DFT results

cubic MgAl<sub>2</sub>O<sub>4</sub>(110)/trigonal Si<sub>3</sub>N<sub>4</sub>(10-10) interface
functional: r2SCAN+rVV10 with HSE06 band edges
valence offset (film less substrate): -1.70 eV
conduction offset (film less substrate): -0.574 eV

cubic BaZrO<sub>3</sub>(110)/cubic Ge(110) interface, coincidence cell 2
functional: r2SCAN+rVV10 with HSE06 band edges
valence offset (film less substrate): -3.80 eV
conduction offset (film less substrate): 0.211 eV

Fm-3m LiBr(100) on I41/a CaMoO4(001)
functional: r2SCAN+rVV10 with HSE06 band edges
valence offset (film less substrate): 1.65 eV
conduction offset (film less substrate): 2.97 eV

tetragonal BiOBr(001)/tetragonal AlInP<sub>2</sub>(001) [zincblende (100)] interface
functional: r2SCAN+rVV10 with HSE06 band edges
valence offset (film less substrate): -2.79 eV
conduction offset (film less substrate): -2.18 eV